Simulation summary

| Crystal | Case | Theory | Remark | Harmonic wavenumber of the lowest mode in the band [cm^-1] | Harmonic wavenumber of the highest mode in the band [cm^-1] |
|---|---|---|---|---|---|
| α-cristobalite SiO₂(101) surface with 4.9 NH₂/nm² | band of the antisymmetric N-H stretch of NH2 bonded to Si (2 modes per cell) at the reacting site after the step N-H* + HfCl4 → N-HfCl3* + HCl, in-plane cell area of 1.6 nm² | r²SCAN+rVV10 | such values missed their lab check in r2SCAN+rVV10; one of several forms of this termination; the product may have lower forms | 3558 | 3567 |